{"formula": "Ag2HgSnSeS3", "sg": "Cm", "xc": "BEEF-vdW", "excess enthalpy over a mechanical mixture of I-42m Ag2HgSnS4 and I-42m Ag2HgSnSe4 [meV/atom]": 1.515}
{"formula": "Ag2HgSnSe2S2", "sg": "C2", "xc": "BEEF-vdW", "excess enthalpy over a mechanical mixture of I-42m Ag2HgSnS4 and I-42m Ag2HgSnSe4 [meV/atom]": 0.732}